Calculated properties

Calculations on the gas-phase dissociation 2-C5F8⁻ → C2F5 + CF3CC⁻ (parent molecule: octafluoro-2-pentyne) with ωB97M-V//ωB97X-D3(BJ) (remark: not checked against measurements) yield a dissociation energy at 0 K of 2.23 eV.
With HSE06 on r²SCAN geometries, we obtain for a Zn atom (neighbours O at 1.96, 2.09, 2.22 and 2.29 Å; H at 1.68 Å; nearest metal Zn at 2.70 Å; 1.68 Å from the defect) at interstitial H (charge -1; as H on metal; nearest metals Zn at 1.7 Å, Zn at 1.8 Å, Zn at 1.9 Å, In at 3.3 Å and In at 3.3 Å) in amorphous InGaZnO_x (In/Ga/Zn molar ratio 5/1/3) (remark: such values missed their lab check; a learned potential made the glass; usually not the lowest form at this charge) a quadrupole coupling C_Q of ⁶⁷Zn of 33.4 MHz and a field-gradient asymmetry η of 0.67.
With r2SCAN meta-GGA, we obtain for a-InGaZnO (In:Ga:Zn = 1:3:2) with one O atom replaced by N (O site with Ga–O = 1.89 Å and Zn–O = 1.99, 1.99, 2.00 Å before defect formation) (remark: a learned potential made the glass; not checked against measurements, and a related check on crystals missed; the RPA puts such levels lower in energy; one site in one model) a transition level below conduction band (+1/-1) of 0.73 eV.
With transition-state theory on optB88-vdW//r²SCAN+rVV10, we obtain for the reaction [C5H7O2]* + Hf(NEtMe)4 → NEtMe* + [C5H7O2]Hf(NEtMe)3* (Hf(NEtMe)4 = tetrakis(ethylmethylamido)hafnium) at a full inhibitor layer of acetylacetone (enol) (bound by Hacac + OH* → C5H7O2* + H2O; 3.3 per nm²), less one molecule per cell, on amorphous HfO2 with 6.7 OH per nm² (1.19 nm² cell, gas at 10 Pa) (remark: not checked against measurements; crowded by its periodic images; from a constrained structure, not a true saddle; one patch of a glass that a learned potential made; other bonds change too; the product can fall back, so it assumes a further step that takes 1 s; with estimated vibrations) a log10 of the net rate per site in s⁻¹, ignoring competing reactions (150 °C) of -22.5, a log10 of the net rate per site in s⁻¹, ignoring competing reactions (250 °C) of -19.9 and a log10 of the net rate per site in s⁻¹, ignoring competing reactions (350 °C) of -18.3.
With transition-state theory on r²SCAN+rVV10, we obtain for the reaction C4H10N* + H2O → BuNH2 + OH* at a full inhibitor layer of butylamine (bound by BuNH2 → C4H10N* + ½ H2; 6.1 per nm²) on bare Cu(111) (1.48 nm² cell, gas at 10 Pa) (remark: this method missed its lab check on layers' densities and losses; with estimated vibrations) a Arrhenius activation energy of desorption of the gaseous product (250 °C) of 0.62 eV, a log10 of the prefactor of desorption of the gaseous product in s⁻¹ (250 °C) of 19.0 and a log10 of the rate constant of desorption of the gaseous product in s⁻¹ (250 °C) of 13.0.
Calculations on a C atom (in C2H6AlO; bonded to 3 H and C) of the adsorbed product of the step O-AlEt2* + H2O → O-AlEt(OH)* + C2H6 (earlier: AlEt3 monomer binds at O-H and loses Et as C2H6) on α-cristobalite SiO2(101) with 4.9 single silanols per nm² (coverage 0.61 per nm²) with r²SCAN+rVV10 (remark: the product may have lower forms) yield a bond length C-H of 1.09 Å, a bond length C-C of 1.54 Å and a height above the adsorbate-free surface's top heavy atom of 1.8 Å.
Calculations on a free-standing (100) nanofilm (thickness 0.38 nm) of Rh (No. 225) ([001] transport, 2 ML slab, 300 K) with PBEsol on rescaled r²SCAN geometries (remark: not checked against measurements; functionals differ widely on its moments) yield a ballistic conductance per width of 12.6 G₀/nm, a ballistic conductance per cross-sectional area of 2.58 ×10¹⁵ S/m², a ratio to the bulk's ballistic conductance per area of 1.08, a ratio to the bulk's conductivity (at the same constant relaxation time) of 0.695 and a share of the ballistic conductance in the majority spin channel of 47 %.
With ωB97M-V/SMD//B3LYP-D4, we obtain for the breaking of the Ge-Si bond in a cluster model of SiGe, Ge(SiH3)(OH)2-SiH3, on reaction with F⁻ in the aqueous phase (1 M etchant, +6 explicit H2O, direct reaction, no adduct formed) (remark: this method missed its lab check; the change with temperature is unreliable; ωB97M-V's barriers for Ge and SiGe are far above those from measured etch rates) a Gibbs energy barrier at 80 °C (largest rise from the reactants or any minimum reached first) of 130.1 kJ/mol and a log10 of the Eyring rate per bond in s⁻¹ (80 °C, 1 mol/L of etchant) of -6.4.
Calculations on a Zn atom (neighbours O at 1.95, 2.00, 2.06 and 2.23 Å; nearest metal Zn at 2.73 Å; 1.96 Å from the defect) at an O vacancy (charge +1; the missing O was bonded to 1 Ga and 2 Zn; nearest metals Zn at 1.6 Å, Zn at 2.0 Å, Ga at 2.8 Å, Ga at 3.2 Å and Ga at 3.4 Å) in amorphous Ga-Zn oxide (Ga:Zn = 1:1) with HSE06 on r²SCAN geometries (remark: not checked against measurements; a learned potential made the glass; the isotropic part lacks core polarization; this form is never the stable one in HSE06) yield an isotropic ⁶⁷Zn hyperfine coupling of 126 MHz, a principal ⁶⁷Zn hyperfine value (smallest in size) of 118 MHz, a principal ⁶⁷Zn hyperfine value (middle in size) of 120 MHz and a principal ⁶⁷Zn hyperfine value (largest in size) of 141 MHz.
With PBE0-D3(BJ)//ωB97X-D3(BJ), we obtain for the gas-phase abstraction Ru(CH2CHCHCH2)(PhEt) + H → Ru(cyclo[C(CHCH3)CHCHCHCHCH])(CH2CHCHCH2) + H2 (PhEt: ethylbenzene) (remark: the same calculation in ωB97M-V missed its lab check on activation energies) an activation enthalpy at 298 K (from separated reactants, doublet path) of 5.7 kJ/mol.
Calculations on the reaction SiMe3(NHSiMe3) → C6H18NSi2* + H* (by C-H scission; SiMe3(NHSiMe3) = hexamethyldisilazane) on clean Ru(0001) surface (in-plane cell area 1.01 nm²) with RPBE//r²SCAN+rVV10 (remark: r2SCAN+rVV10 missed its lab check on barriers) yield an activation barrier (from the adsorbed state) of 1.24 eV and a transition-state energy (relative to the separated reactants) of 2.06 eV.
With DD-r²SCAN, we obtain for As on Si's site next to Se on Si's site in diamond cubic Si (Fd-3m) (net spin 0 μB at charge +1 and 1 μB at charge 0) (remark: from an extrapolated curve; such barriers missed their lab check, and real ones can be far lower) a classical capture barrier from the configuration-coordinate curves (electron capture at charge +1) of 0.27 eV.
With r2SCAN meta-GGA, we obtain for an O atom (bonded to 3 In and 1 Ga; 2.76 Å from the defect) at interstitial H (charge +1; as a hydroxyl; nearest metals Ga at 2.4 Å, Ga at 2.4 Å, In at 2.9 Å, In at 3.1 Å and Ga at 3.1 Å) in amorphous InGaZnO_x (In/Ga/Zn molar ratio 2/2/1) (remark: such values missed their lab check; a learned potential made the glass) a quadrupole coupling C_Q of ¹⁷O of 2.77 MHz and a field-gradient asymmetry η of 0.61.
Calculations on HF adsorbed on Ir(111) with r²SCAN+rVV10//rev-vdW-DF2 (remark: the same calculation in rev-vdW-DF2 missed its lab check on binding energies) yield a harmonic free energy of adsorption at 10 Pa (200 °C) of 0.66 eV, a harmonic free energy of adsorption at 10 Pa (300 °C) of 0.84 eV and a harmonic free energy of adsorption at 10 Pa (400 °C) of 1.01 eV.
Calculations on a surface Mo atom (bonded to 10 Mo, and to Ti and Cl of the adsorbate; level with the adsorbate-free surface's top heavy atom; one of 3 alike) beside the adsorbed product of the step TiCl4 → TiCl3* + Cl* on clean Mo(110) surface (areal coverage of 0.89 per square nanometer) with r²SCAN ΔSCF on r²SCAN+rVV10 geometries (remark: its lab check passed, but had no case like this; the product may have lower forms) yield a core-level Mo 3d5/2 binding energy (from the Fermi level, calibrated to one measured line) of 227.66 eV, a core-level Mo 3d5/2 binding-energy shift (relative to the substrate's own line) of -0.24 eV, an initial-state part of the Mo 3d5/2 shift (relative to the substrate's own line) of -0.18 eV and a final-state (screening) part of the Mo 3d5/2 shift (relative to the substrate's own line) of -0.06 eV.
With r²SCAN+rVV10, we obtain for the etch step (*Ge)2(*SiH)GeH + HCl(g) → (*Ge)2GeHCl + *SiH2 (HCl breaking the Ge-Si dimer bond) on Si0.5Ge0.5(100)-(2×1) with its dimer atoms each bearing one H (1.22 nm² slab cell) (remark: one random arrangement of the alloy) a length of the new Ge-Cl bond in the product of 2.18 Å and a length of the new Si-H bond in the product of 1.48 Å.
Calculations on the reaction MoOF4(g) + SiH4(g) → MoO(SiH3)F3(g) + HF(g) with ωB97X-D3(BJ) yield a Mo-Si distance (new bond in the first product) of 2.55 Å, a Mo-Si Mayer bond order (new bond in the first product) of 0.92, a Hirshfeld charge on the Mo in the first product of 0.92 e, a H-F distance (new bond in the second product) of 0.93 Å and a H-F Mayer bond order (new bond in the second product) of 0.97.
With r²SCAN-D4//ωB97X-D3(BJ), we obtain for dissociative electron attachment to gas-phase WCl4Br yielding WCl3Br⁻ + Cl (remark: not checked against measurements) a thermochemical threshold energy at 0 K of 0.91 eV.
With r²SCAN+rVV10, we obtain for one Mg atom on free-standing pristine monolayer 1T-HfS2 (at the transition state for passing through) a distance from the sheet's mid-plane of 0.00 Å, a Bader charge of Mg of 1.65 e, a shortest Mg-S distance of 2.40 Å, a shortest Mg-Hf distance of 2.69 Å and a deformation energy of the sheet of 4.56 eV.
With DD-PBE0 on HSE06 geometries, we obtain for C on O's site in monoclinic ZrO2 (P21/c) (charge +2, spin 1, on the O site with 3 Zr at a mean 2.09 Å, about C1 symmetry, nucleus: Zr with 6 O at 2.03 to 2.19 Å and 1 C at 2.40 Å, 2.4 Å from the atom with the most spin) (remark: this charge is never the stable one; the ground state is unsure; the isotropic part lacks core polarization) an axial ⁹¹Zr hyperfine coupling b (A∥ = a + 2b) of -5.49 MHz.
Calculations on NH3 on the bare (101) surface of anatase TiO2 (adsorbed as the whole molecule, 0.86 per square nanometre) with RPBE-D3//r²SCAN+rVV10 yield an adsorption energy (negative if bound) of -1.13 eV.
Calculations on monoclinic (P21/c) HfO2 with Nb on 6.25% of the cation sites and N on 3.12% of the anion sites (stress-free, one quasi-random Hf30Nb2O62N2 cell) with DFT (PBEsol) (remark: not checked against measurements) yield a mean optical permittivity of 5.20.
With r²SCAN-D4/SMD//B3LYP-D4, we obtain for the Si–H bond-breaking reaction of the model silicon cluster Si(SiH3)(OH)2-H with OH⁻ in water (associative alternative to the lowest reaction path identified, at 1 M etchant with 3 more explicit waters) (remark: this method missed its lab check) a Gibbs energy barrier at 25 °C (largest rise from the reactants or any minimum reached first) of 44.5 kJ/mol.
With ωB97M-V//ωB97X-D3(BJ), we obtain for gaseous InMe3 (name: trimethylindium (TMIn)) a In 5p share of the extra electron's orbital in the relaxed anion of 51 %, a In 5s share of the extra electron's orbital in the relaxed anion of 19 %, a C 2p share of the extra electron's orbital in the relaxed anion of 9 %, a H 1s share of the extra electron's orbital in the relaxed anion of 6 %, a C 2s share of the extra electron's orbital in the relaxed anion of 4 % and a share of the extra electron's orbital in the relaxed anion that lies outside the free atoms' occupied shells of 11 %.